Computed values

We ran PBEsol on HSE06 geometries on the complex formed by a C vacancy defect and antisite Si on the C sublattice (VC–SiC) in 4H-silicon carbide (4H polytype, charge -1, spin 1/2, on the quasi-cubic site of C and the quasi-cubic site of C, about C1 symmetry, nucleus: C with 4 Si at 1.87 to 1.96 Å, 4.64 Å from the atom with the most spin, mean of 2 alike) and found that its A$_{iso}$(¹³C) is 48.0 MHz, its ¹³C anisotropic hyperfine parameter b (A∥ = a + 2b) is 4.09 MHz and its integrated spin magnetization in the atom's Voronoi volume is 0.057 electrons.
When the complex formed by the H interstitial and the vacancy ($\mathrm{H_{i}}$–$\mathrm{Vac_{C}}$) in cubic diamond (carbon) (charge -1, spin 1, about C3v symmetry, nucleus: C with 1 H at 1.07 Å and 3 C at 1.51 Å, 2.73 Å from the atom with the most spin) is calculated with DD-PBE0 on HSE06 geometries, the A$_{iso}$(¹³C) is -8.26 MHz, the ¹³C anisotropic hyperfine parameter b (A∥ = a + 2b) is 0.19 MHz and the integrated spin magnetization in the atom's Voronoi volume is -0.004 electrons.